Calculations on an O atom (neighbours Ga at 1.81 Å (which has 4 O), Ga at 1.84 Å (4 O), In at 2.21 Å (6 O); H at 2.24 Å; 2.24 Å from the defect) at an O vacancy holding two H (charge 0; as two H on metals; the missing O was bonded to 2 In and 1 Zn; nearest metals In at 2.0 Å, In at 2.1 Å, Zn at 2.2 Å, Ga at 2.9 Å and Zn at 3.3 Å) in non-crystalline InGaZnO4 formed by cooling at 3 kelvin per picosecond with LAK on r2SCAN geometries (remark: such values missed their lab check; a learned potential made the glass) yield a ¹⁷O C_Q of 4.97 MHz and a quadrupolar asymmetry parameter ηQ of 0.50.
Calculations on Al_Si–H_i in quartz (silica) [P3_221, No. 154] (charge 0, atom: Al with 4 O at 1.69 to 1.89 Å, part of the defect) with r2SCAN meta-GGA yield a ground-state partial charge on aluminum from Bader analysis of 2.49 e.